trigonal CdHgSeTe (P3m1), V(Se)^× defect, supercell of 36 atoms by DFT (PBEsol) → computed occupied-unoccupied gap 0.089 eV
SiGe (P3m1), neutral Ge vacancy, 36-atom cell by PW91 → computed occupied-unoccupied gap 0.000 eV
orthorhombic Sn3Si3Ge10 (Imm2), Mn(Sn) defect (next to 2 Ge and 2 Si), 1 out of 6 by DFT-LDA (remark: doubtful: the moment doesn't fit the electron count, so bands are partly filled on this k-mesh) → computed occupied-unoccupied gap 0.000 eV
BeCo2O3 (Imm2), neutral O vacancy (next to 1 Be), 30-atom cell by DFT (PBE) (remark: doubtful) → computed occupied-unoccupied gap 0.218 eV